{"formula": "4H-SiC", "sg": "P63mc", "case": "Al on Si's site next to B on C's site, 4H polytype, charge -1, spin 1/2, on the hexagonal site of Si and the quasi-cubic site of C, about Cs symmetry, nucleus: Si with 3 C at 1.89 to 1.91 Å and 1 B at 1.91 Å, 1.91 Å from the atom with the most spin, mean of 2 alike", "xc": "DFT-HSE06", "remark": "the isotropic part lacks core polarization", "A_iso(²⁹Si) [MHz]": 19.2, "silicon-29 dipolar hyperfine coupling constant (A∥ − A_iso)/2 [MHz]": -2.33}
{"formula": "diamond cubic Si", "sg": "No. 227", "case": "complex formed by a substitutional Zn atom and Cr in an interstitial position, charge +1, spin 3/2, about C3v symmetry, nucleus: Si with 4 Si at 2.36 to 2.40 Å and 1 Cr at 2.87 Å, 2.87 Å from the atom with the most spin, mean of 3 alike", "xc": "DFT-HSE06", "remark": "may be spin-contaminated; the isotropic part lacks core polarization", "A_iso(²⁹Si) [MHz]": -1.19, "silicon-29 dipolar hyperfine coupling constant (A∥ − A_iso)/2 [MHz]": -1.33}